DFT results

1. Sr3W2O9 (space group C2/c), La on Sr's site, site 4e at 0 0.24 0.25, in the growth that favours it most: r²SCAN with HSE06 band edges (remark: further charges may be stable) formation energy with Fermi level at valence band top (charge +1) -3.50 eV, formation energy with Fermi level at valence band top (charge 0) 0.21 eV, formation energy with Fermi level at valence band top (charge -1) 5.12 eV
2. KOs2O6 (space group Fd-3m), neutral K vacancy, K-rich: r²SCAN unrelaxed formation energy 3.96 eV, change of net moment 0.0 μB
3. Ba3Cs2Cu2S10Sb2 (space group No. 12), point defect F_S, 8j site at (0.17, 0.26, 0.23): HSE06 (remark: further charges may be stable) transition level above valence band (+1/-1) 0.91 eV, transition level below conduction band (+1/-1) 1.50 eV, transition level above valence band (-1/-3) 1.75 eV, transition level below conduction band (-1/-3) 0.66 eV
4. Zn0.511Mg0.489Te (space group No. 216), random alloy: HSE06 computed band gap with spin-orbit coupling 2.42 eV, computed gap bowing 0.57 eV
5. FNbO7Ta2 (space group No. 65), (1 2 0) surface plane, O termination above TaO: r²SCAN surface energy 1.0 J/m2
6. YVO4 (space group Cmcm), Co on Y's site: r²SCAN with HSE06 band edges unpaired electrons (charge +2) 2, unpaired electrons (charge 0) 4, unpaired electrons (charge -1) 3, unpaired electrons (charge -2) 2
7. CrO7P2Sr (space group No. 14), (0 1 1) surface plane, Sr termination above half a plane of O, Cr and O: r²SCAN+U empty surface states below conduction bottom 0.28 eV, tensile surface stress averaged over directions 0.2 N/m
8. Sn4Te3Se (space group Cmmm), (110) surface, ending in half a plane of Sn over TeSe and, on the other side, ending in half a plane of Sn over 2 Te: r²SCAN+rVV10 mean surface energy 0.40 J/m², mean tensile surface stress averaged over directions 0.3 N/m
9. Na3O6Rb2Re (space group No. 12), point defect Pr_Na, Wyck. 4h, x/a = 0, y/b = 0.17, z/c = 0.5: HSE06 (remark: further charges may be stable; 4f levels left out) transition level above valence band (+2/+1) 2.62 eV, transition level below conduction band (+2/+1) 0.92 eV
10. zinc-blende ZnTe, interstitial Cl diffusion, q=+1: CCSD(T) embedded in RPA+ (remark: The final single points moved r2SCAN's barrier by -0.15 eV, so it depends on the k-points, or on which electronic state a run finds; this method missed its lab check) migration barrier (in all three dimensions) 0.55 eV
11. chalcopyrite copper aluminum diselenide, point defect Al_Se: r²SCAN with HSE06 band edges emission width at 300 K (electron capture at charge +1) 0.24 eV
12. Bi1.467As0.533Te3 (space group R-3m), random alloy: r²SCAN+rVV10 energy of formation -0.2 eV/atom
13. zinc-blende GeSi (space group No. 216), point defect Au_Si, at the chemical potential limit most favorable to the defect: r²SCAN with HSE06 band edges (remark: further charges may be stable) formation energy with Fermi level at valence band top (charge 0) 1.54 eV, formation energy with Fermi level at valence band top (charge -1) 2.16 eV, formation energy with Fermi level at valence band top (charge -2) 3.39 eV, formation energy with Fermi level at valence band top (charge -3) 5.01 eV
14. fluorite-type barium chloride, (1 1 0) surface plane, half a plane of BaCl2 termination above BaCl2, from the bulk band edges: HSE06 electron affinity 0.6 eV
15. Ca2Ni3O8 (space group No. 12), (1 1 0) surface plane, O termination above O and Ca, from the bulk band edges: r²SCAN+U electron affinity 4.6 eV
16. beta-Ga2O3 (space group C2/m), Be on Ga's site next to N on O's site: HSE06 (remark: Be_Ga–N_O(+4) has rearranged away from the named sites; Be_Ga–N_O(+4) may not be converged; the host may rearrange around Be_Ga–N_O(+4)) metastable transition level above valence band (+5/+4) 0.34 eV, metastable transition level below conduction band (+5/+4) 3.84 eV
17. BaTa2V2O11 (space group R-3m), (10-14) surface, ending in half a plane of Ta2O6 over V, from the bulk band edges: r²SCAN ionization energy 8.3 eV
18. chalcopyrite cadmium tin phosphide (space group No. 122), point defect Fe_Sn: HSE06 transition level above valence band (-1/-2) 1.06 eV, transition level below conduction band (-1/-2) 0.14 eV
19. Li3Zn2SbO6 (space group C2/m), O vacancy, site 4i at 0.26 0 0.73, in the growth that favours it most: r²SCAN with HSE06 band edges (remark: further charges may be stable) formation energy with Fermi level in mid gap 1.18 eV
20. KF·2H2O (space group No. 26), (1 1 0) surface plane, H termination above 2 O, from the bulk band edges: r²SCAN+rVV10 electron affinity 0.8 eV
21. Mg3N4SrTi (space group No. 88), point defect Sr_Mg, 16f (0.02, 0.41, 0.06), growth conditions giving the lowest defect formation energy: r²SCAN with HSE06 band edges formation energy with Fermi level in mid gap 1.26 eV
22. Ag2Ca (space group No. 74), (0 0 1) surface plane, Ca termination above 2 Ag: r²SCAN outer atoms move out from slab middle (Ca) -0.28 Å
23. HfZrO4 (space group Pc), vacancy of Zr next to interstitial H, an ordered alloy: HSE06 (remark: the host may rearrange around v_Zr–H_i(+1); v_Zr(0) can rearrange into a lower defect; the host may rearrange around v_Zr(0); v_Zr can rearrange into a lower defect) binding energy (positive if they attract) (v_Zr(0) + H_i(+1) → v_Zr–H_i(+1)) 1.31 eV
24. zinc-blende indium phosphide (space group No. 216), interstitial H diffusion, q=+1: HSE06 migration barrier (in all three dimensions) 1.02 eV
25. Ag3Co(CN)6 (silver hexacyanocobaltate) (space group No. 162), (0001) surface plane, half a plane of Ag termination above 3 N: r²SCAN mean surface energy 0.37 J/m², filled surface states above valence top 0.15 eV, mean tensile surface stress averaged over directions -0.6 N/m
26. Ca3OSi (space group No. 74), point defect Ho_Ca, Wyckoff 4e, fractional coordinates (0, 0.25, 0.04), defect formation energy minimized over allowed chemical potentials: r²SCAN with HSE06 band edges formation energy with Fermi level in mid gap 0.17 eV
27. Cu6S8Se4Sn3Zn3 (space group No. 8), (0 1 0) surface plane, Cu2S2 (out of Cu6S6) termination above Zn3Sn3Se4S2, from the bulk band edges: HSE06 electron affinity 4.7 eV
28. wolframite-type scandium niobate, point defect Cr_Sc: r²SCAN with HSE06 band edges transition level above valence band (+3/+2) 1.29 eV, transition level below conduction band (+3/+2) 3.84 eV, transition level above valence band (+2/+1) 1.59 eV, transition level below conduction band (+2/+1) 3.54 eV, transition level above valence band (+1/0) 1.92 eV, transition level below conduction band (+1/0) 3.21 eV
29. corundum (alumina), (Cl_O–V_Al) defect complex: HSE06 (remark: Cl_O–v_Al(+3) can rearrange into a lower defect; Cl_O–v_Al(+2) can rearrange into a lower defect; Cl_O–v_Al can rearrange into a lower defect) transition level above valence band (+3/+2) 0.44 eV, transition level below conduction band (+3/+2) 7.66 eV
30. YGG (yttrium gallium garnet), point defect V_O: r²SCAN with HSE06 band edges (remark: further charges may be stable) transition level above valence band (+2/+1) 2.80 eV, transition level below conduction band (+2/+1) 2.55 eV, transition level above valence band (+1/0) 3.02 eV, transition level below conduction band (+1/0) 2.33 eV
31. CdCu2Se2SiTe2 (space group No. 42), point defect N_Se, at the chemical potential limit most favorable to the defect: r²SCAN+rVV10 with HSE06 band edges formation energy with Fermi level at valence band top (charge 0) 3.42 eV, formation energy with Fermi level at valence band top (charge -1) 3.46 eV
32. Al3Mn2 (space group No. 213), dilute Cu solute: r²SCAN (remark: it replaces Al) heat of solution at saturation 0.15 eV, change of volume -3.7 Å³ per solute atom